| Crystal | Symmetry | System | Method | Remark | Result |
|---|---|---|---|---|---|
| Ga on Te's site in free-standing monolayer 2H-MoTe2 | - | - | hybrid DFT (HSE06) | a lower bound, as the guest's own compounds aren't counted; not checked against measurements | E^f[D^0] at the Mo-rich limit, with solid Ga as the Ga reservoir 1.57 eV; E^f[D^0] at the Te-rich limit, with solid Ga as the Ga reservoir 2.07 eV |
| amorphous Al₂O₃ bearing 7.2 OH groups per square nanometer | - | C atom (bonded to 3 H and N; one of 2 alike) of intact adsorbed HNMe2, adsorbate coverage of 0.90 per nm² | PBEsol ΔSCF on r²SCAN+rVV10 geometries | not checked against measurements; one small patch, and a learned potential made the glass; the surface is metastable, as it has a lower form | core-level C 1s binding-energy shift (relative to C bonded to 3 H and N in gaseous HNMe2) -0.06 eV |
| shorted capacitor of monoclinic (P21/c) Hf0.5Zr0.5O2 (001) between Si-ended CoSi2(001) electrodes | - | 8 cation planes thick, ordered alloy, clamped to the polar phase's lattice, twofold axis a along the polar phase's long axis, fluorite-type CoSi2 strained to fit the film, abrupt single-domain model | PBEsol with a finer k-mesh on r²SCAN+rVV10 geometries | the same calculation in HSE06 missed its lab check; the electrode is strained by up to 5.1% | electron injection barrier (average of top and bottom contacts) 0.57 eV; hole Schottky barrier φp (top and bottom interface average) 3.23 eV |
| aqueous-phase H₂SO₄ attack cleaving the Ti–N linkage of the Ti(OH)₃-NHTi(OH)₃ cluster representing an oxidized titanium nitride surface | - | 3 additional explicit water molecules, 1 M preassociated etchant, incoming ligand binds to the metal first | r²SCAN-D4/SMD//B3LYP-D4 | this method missed its lab check; includes the metal's uptake of water; the metal may hold too few waters; forms with a further bridge, which can be much lower, were left out | ΔG of the reactant complex vs. separated reactants (25 °C) -62.6 kJ mol⁻¹; activation free energy from the separated reactants to the first transition state (Ti–O bond formation) at 25 °C -54.9 kJ mol⁻¹; free energy of intermediate 1 (bond not yet cleaved, new ligand other than water bound to the metal) at 25 °C with respect to the separated reactants -94.6 kJ mol⁻¹; relative free energy of TS2 at 25 °C (Ti-O bond formation, separated reactants taken as zero) -70.9 kJ mol⁻¹; free energy of intermediate 2, with the bond unbroken and a new non-aqua ligand on the metal centre, relative to the isolated reactants at 25 °C -96.8 kJ mol⁻¹; Gibbs free energy of the product complex relative to the separated reactants at 25 °C -143.5 kJ mol⁻¹ |
| reaction Ru(acac)3(g) + 3/2 BH3(g) → Ru(s) + 3/2 BH2OC(CH3)(CHC(CH3)(O))(g) + 3/2 Hacac(g) | - | Hacac: acetylacetone (enol), acac: acetylacetonate | ωB97M(2) with measured sublimation enthalpies | the same calculation in ωB97M-V missed its lab check | reaction enthalpy at 298 K -3.44 eV |
| a-InGaZnO₄ (low density, 5.24 g/cc) | - | In atom (neighbours O at 2.03, 2.08, 2.09, 2.17 and 2.36 Å; nearest metal Zn at 3.03 Å; 2.63 Å from the defect) at interstitial H (charge +1; as a hydroxyl; nearest metals Ga at 2.3 Å, Zn at 2.5 Å, In at 2.6 Å, Ga at 2.8 Å and Zn at 3.4 Å) | DFT (r2SCAN) | such values missed their lab check, which had only other elements; a learned potential made the glass; includes a lasting rearrangement of the glass | ¹¹⁵In quadrupolar coupling constant C_Q 243 MHz; EFG asymmetry parameter η 0.51 |
| amorphous In-Zn-O with In:Zn = 1:1 | - | O atom (bonded to 2 In and 2 Zn; 2.74 Å from the defect) at an O vacancy holding one H (charge -1; as H on metal; the missing O was bonded to 2 In and 1 Zn; nearest metals In at 1.6 Å, In at 1.8 Å, Zn at 2.3 Å, In at 3.2 Å and In at 3.3 Å) | DFT (r2SCAN) | such values missed their lab check; a learned potential made the glass; the structure isn't a minimum in HSE06; it may ionize in a larger cell; metals trap two of the electrons, and in HSE06 such forms are almost never as stable as charge +1 | ¹⁷O QCC (C_Q) 1.44 MHz; EFG asymmetry parameter η 0.40 |
| 3C-gallium(III) phosphide | - | interstitial phosphorus (Pᵢ), charge state +1 | DFT (r2SCAN) | - | net atomic charge from Bader analysis for one P atom 0.0 Å from the center of the defect -0.29 e; mean Bader charge on 2 P atoms at 2.2 Å from the defect centre -0.58 e; net atomic charge from Bader analysis for one Ga atom 2.2 Å from the center of the defect 0.72 e; mean Bader charge on 2 Ga atoms at 2.9 Å from the defect centre 0.82 e; net atomic charge from Bader analysis for one Ga atom 3.2 Å from the center of the defect 0.83 e; net atomic charge from Bader analysis for one P atom 3.2 Å from the center of the defect -0.78 e |
| monoclinic HfO2 | P21/c | In on Hf's site next to a vacancy of O, charge -1, on the O site with 3 Hf at 2.04 to 2.14 Å, atom: In with 4 O at 2.18 to 2.45 Å, part of the defect | HSE06 ΔSCF on r²SCAN geometries | such values missed their lab check, which had only other elements | In 3d binding energy minus that of indium substituting for hafnium in charge state -1 -0.23 eV |
| α-quartz silicon dioxide | - | technetium replacing silicon (TcSi), charge +2, spin 1/2, about C2 symmetry, nucleus: Si with 4 O at 1.60 to 1.64 Å, 4.39 Å from the atom with the most spin, mean of 2 alike | DD-PBE0 on HSE06 geometries | the isotropic part lacks core polarization | ²⁹Si isotropic hf coupling (Axx + Ayy + Azz)/3 -0.16 MHz; ²⁹Si anisotropic HFCC A_aniso (A∥ = A_iso + 2A_aniso) -0.18 MHz |
| amorphous solid Al₂Lu | - | prepared by the melt-quenching technique | DFT (PBEsol) | a learned potential made the glass | minimum Lu–Lu interatomic distance 3.09 Å; minimum Lu–Al nearest-neighbour separation 2.75 Å; minimum Al–Al interatomic distance 2.49 Å |
| the gas-phase dissociative electron attachment e⁻ + HfHF3 → HfF3⁻ + H | - | - | B2GP-PLYP-D3(BJ)//ωB97X-D3(BJ) | not checked against measurements | 0 K thermochemical limit for the reaction 2.09 eV |
| gas-phase dissociative ionization e⁻ + Ir(CO)(PMe3) → Ir(CO)⁺ + PMe3 + 2 e⁻ | - | - | PBE0-D3(BJ)//ωB97X-D3(BJ) | not checked against measurements | 0 K thermochemical limit for the reaction 10.99 eV |
| free-standing (110) slab of polar orthorhombic (Pca21) ZrO₂ with 10 cation layers | - | polar axis along c, clean surfaces | r²SCAN+rVV10 | not checked against measurements | mean cation–O bond length for 2-coordinate O at the surface 2.01 Å; mean QTAIM charge of surface O with 2 nearest-neighbour cations -1.26 e; mean cation–O bond length for 3-coordinate O at the surface 2.12 Å; mean QTAIM charge of surface O with 3 nearest-neighbour cations -1.32 e |
| step in which surface-bound Al(N(CH₃)₂)3 and RhCl(CO)₂ react to leave Al(N(CH₃)₂)3Cl and Rh(CO)₂ bound to the (110) face of RhAl terminated by aluminum and rhodium | - | - | harmonic transition-state theory on optB88-vdW//rev-vdW-DF2 | the same calculation in rev-vdW-DF2 missed its lab check on barriers | log10 of the forward reaction rate per site in s⁻¹ at unit coverages and 200 °C 0.9; log10 of the forward reaction rate per site in s⁻¹ at unit coverages and 300 °C 3.0; log10 of the forward reaction rate per site in s⁻¹ at unit coverages and 400 °C 4.5; log10 kb (s⁻¹ per site, unit coverages) at 300 °C 0.2 |
| monoclinic (P21/c) Hf0.5Zr0.5O2 with Mg on 9.38% of the cation sites and compensating vacancies on 4.69% of the O sites | - | stress-free, one quasi-random Zr15Hf14Mg3O61 cell | r²SCAN+rVV10 | not checked against measurements | energy difference from the polar Pca2_1 phase, E − E(Pca2_1) -34.2 meV per formula unit |